First-principles data

Compound, Symmetry, Case, Method, Result
YSc2ZrSb2, I4mm, "Nb substituting for Zr, 1 in 5", hybrid DFT (HSE06), density of electronic states g(E) within roughly 0.4 eV on either side of the Fermi level 0.610 states/eV per atom
WSnS4, "P1, #1", -, r2SCAN+rVV10, density of electronic states g(E) within roughly 0.4 eV on either side of the Fermi level 0.335 states/eV per atom; arithmetic mean of the Voigt and Reuss shear moduli 23.29 GPa; modulus of elasticity (Hill average) 58.44 GPa; νH 0.254
NbIr, "P4/mmm, #123", -, DFT (LDA), density of electronic states g(E) within roughly 0.4 eV on either side of the Fermi level 0.855 states/eV per atom
GdPd2In, Fm-3m, "Hf substituting for Gd, 1 in 8", DFT-PBEsol, density of electronic states g(E) within roughly 0.4 eV on either side of the Fermi level 0.592 states/eV per atom; spin polarization near EF -4.32 %; net magnetic moment of the simulation cell (spin only) 50.24 μB; largest local spin magnetic moment μ_spin 7.005 μB